Calculated properties

Compound & Space group & Case & Functional & Remark & Defect formation energy [eV] \\
\hline
V6Ge2P & P31m & neutral V-on-Ge antisite, 27-atom cell, from the pure elements & HSE06 & doubtful: it includes the strain energy of another functional's geometry & 0.7 \\
La3Pt2Zn4 & #12 & neutral point defect La_i, 27-atom cell, chemical potentials of the pure elements & N12 & doubtful: it includes the strain energy of another functional's geometry & 1.1 \\
Al5Co2Ni2Pt & #99 & neutral point defect V_Al (next to 8 Co), 40-atom cell, chemical potentials of the pure elements & r2SCAN & - & 3.3 \\
Cd5Zn3Se2Te6 & R3m & neutral Te vacancy (site 1 of 6), 48-atom cell, from the pure elements & LDA & doubtful: it includes the strain energy of another functional's geometry & 2.7 \\
La2ScRh4P3 & P-4m2 & neutral La interstitial, 30-atom cell, from the pure elements & mBEEF & doubtful: it includes the strain energy of another functional's geometry & 3.9 \\
In8P5As2Sb & Amm2 & neutral P-on-In antisite (site 4 of 4), 32-atom cell, from the pure elements & HSE06 & doubtful: it includes the strain energy of another functional's geometry & 3.0 \\
F6LiSrZn & #149 & neutral point defect V_F, 27-atom cell, chemical potentials of the pure elements & r2SCAN & - & 0.4 \\
In2IrMg4Pd & #187 & neutral point defect V_Mg (next to 3 In, 1 Ir, 4 Mg and 3 Pd), 32-atom cell, chemical potentials of the pure elements & SG4 & doubtful: it includes the strain energy of another functional's geometry & 1.0 \\
La2N6P2Sr & #2 & neutral point defect V_La, 33-atom cell, chemical potentials of the pure elements & r2SCAN & - & 7.2 \\
AgF & #194 & neutral point defect V_Ag, 36-atom supercell, F-rich conditions & r2SCAN & - & -1.1 \\
PdAu4In & C2/m & neutral In vacancy, 36-atom cell, from the pure elements & PBEsol & - & 1.5 \\
Y2RhPt5 & Pbam & neutral Pt vacancy (site 1 of 3), 32-atom cell, from the pure elements & BLYP & doubtful: it includes the strain energy of another functional's geometry & 0.9 \\
CdZn5S3Se3 & R3 & neutral Se vacancy, 24-atom cell, from the pure elements & HSE06 & - & 3.2 \\
InSb4Te7 & #164 & neutral point defect In_Sb (site 1 of 2), 36-atom cell, chemical potentials of the pure elements & rev-vdW-DF2 & - & -0.4 \\
Ir2La2P3Pt2 & #119 & neutral point defect V_La, 36-atom cell, chemical potentials of the pure elements & PBEsol & doubtful: it relaxed to a cell whose proportions differ from the given one's by over 8% & 4.6 \\
Cd3STe2 & #156 & neutral point defect V_S (site 1 of 2), 48-atom cell, chemical potentials of the pure elements & PET-MAD-S 1.6 (machine-learned potential) & - & 2.8 \\